{"formula": "4H-Ge", "case": "substitutional Sb (site 2 of 2), 1 in every 32 substituted", "xc": "TPSS", "calculated E_LUMO − E_HOMO [eV]": 0.000}
{"formula": "rhombohedral Ga2SeS", "sg": "R3m, no. 160", "case": "nanosheet, 1L nanosheet", "xc": "HSE06@PBE", "calculated lowest direct bandgap [eV]": 3.194}
{"formula": "orthorhombic HfSiO4 (010)", "sg": "Cmmm, no. 65", "case": "d_slab = 13.0 Å", "xc": "PET-OMAD-S (machine-learned potential)", "surface formation energy [J/m2]": 1.29}
{"formula": "hcp Rh (10-11)", "case": "d_slab = 6.2 Å", "xc": "optB88-vdW", "density of electronic states g(E) within roughly 0.2 eV on either side of the Fermi level [states/eV per atom]": 1.794}
{"formula": "trigonal HgZn5SeTe5", "sg": "P3m1, no. 156", "case": "Ga atom occupying a Zn lattice site (site 2 of 5), 1 in every 15 substituted", "xc": "DFT (PBE)", "calculated largest eigenvalue gap in the neighborhood of the Fermi level [eV]": 0.435, "calculated E_LUMO − E_HOMO [eV]": 0.000}
{"formula": "TaNbC", "sg": "P3m1", "case": "(11-20) surface, 6.3 Å film", "xc": "PET-OMAD-S (machine-learned potential)", "surface formation energy [J/m2]": 3.38}
{"formula": "rhombohedral MgCd4Se3Te2", "sg": "R3m, no. 160", "xc": "PBE+D4", "remark": "doubtful: it includes the strain energy of another functional's geometry", "E_f [eV/atom]": -0.58}
{"formula": "SiGe", "sg": "P-3m1", "case": "(11-20) surface, 9.9 Å film, hydrogen-capped", "xc": "HSEsol", "calculated lowest direct bandgap [eV]": 1.958}
{"formula": "orthorhombic Li4Cl3Br", "sg": "Cmmm, no. 65", "xc": "RPBE", "calculated largest eigenvalue gap in the neighborhood of the Fermi level [eV]": 5.684, "calculated E_LUMO − E_HOMO [eV]": 5.684}
{"formula": "rock-salt TiN", "sg": "Fm-3m", "xc": "DFT (PBEsol)", "density of electronic states g(E) within roughly 0.4 eV on either side of the Fermi level [states/eV per atom]": 0.392}
{"formula": "tetragonal MgHf2N3I", "sg": "P4/mmm, no. 123", "case": "neutral N self-interstitial, supercell size: 28 atoms", "xc": "r²SCAN+rVV10", "density of electronic states g(E) within roughly 0.4 eV on either side of the Fermi level [states/eV per atom]": 0.121}
{"formula": "tetragonal RhCu2 (001)", "sg": "I4/mmm, no. 139", "case": "d_slab = 10.9 Å", "xc": "PET-MAD-S 1.6 (machine-learned potential)", "surface formation energy [J/m2]": 1.82}
{"formula": "tetragonal CaCu2Si2 (100)", "sg": "I4/mmm, no. 139", "case": "d_slab = 8.1 Å", "xc": "DFT (r2SCAN)", "WF [eV]": 4.17}
{"formula": "monoclinic Hf4Zr2C3N3", "sg": "Cm, no. 8", "case": "neutral N monovacancy (site 3 of 3), 24-atom supercell, referenced to the pure elements", "xc": "DFT (r2SCAN)", "remark": "doubtful", "defect formation enthalpy ΔHf [eV]": 3.52}
{"formula": "rhombohedral ZrTiN2", "sg": "R-3m, no. 166", "xc": "DFT-LDA", "unit-cell edge length a [Å]": 3.080, "unit-cell edge length c [Å]": 30.20}
{"formula": "Zr4Ti4N5", "sg": "P-4m2", "xc": "DFT (r2SCAN)", "density of electronic states g(E) within roughly 0.4 eV on either side of the Fermi level [states/eV per atom]": 0.574}
{"formula": "fluorite SrF2 (110)", "case": "d_slab = 12.0 Å", "xc": "HSE06@PBE", "valence band maximum below the vacuum level [eV]": 8.28, "experimental value": "SrF2 (Fm-3m): ionisation energy 10.96 eV (printed as work function, Fermi energy plus half the gap)"}
{"formula": "tetragonal HfNbO4 (100)", "sg": "I-4m2, no. 119", "case": "d_slab = 7.9 Å", "xc": "PET-OMAD-S (machine-learned potential)", "surface formation energy [J/m2]": 0.93}
{"formula": "trigonal Pb3S2Se (11-20)", "sg": "P-3m1, no. 164", "case": "d_slab = 8.4 Å", "xc": "LAK", "valence band maximum below the vacuum level [eV]": 4.79}
{"formula": "tetragonal MoAs (110)", "sg": "I41md, no. 109", "case": "d_slab = 7.1 Å", "xc": "DFT (PBE)", "WF [eV]": 4.37}
{"formula": "rhombohedral PbHgS2 (11-20)", "sg": "R3m, no. 160", "case": "d_slab = 6.1 Å", "xc": "DFT (PBEsol)", "surface formation energy [J/m2]": 0.26}
{"formula": "rock-salt ZnO", "sg": "Fm-3m, no. 225", "case": "S atom occupying an O lattice site, 1 in every 16 substituted", "xc": "DFT (PBE)", "unit-cell edge length a [Å]": 4.385, "mean distance between the dopant and its 6 nearest neighbours [Å]": 2.339, "lattice volume change on a per-atom basis [%]": 3.931}
{"formula": "layered perovskite Sr2MoO4", "sg": "I4/mmm, no. 139", "xc": "DFT (PBE)", "density of electronic states g(E) within roughly 0.4 eV on either side of the Fermi level [states/eV per atom]": 0.365}
{"formula": "orthorhombic FeSb2 (010)", "sg": "Pnnm, no. 58", "case": "d_slab = 16.3 Å", "xc": "DFT (PBE)", "magnetic moment [μB/atom]": 0.41}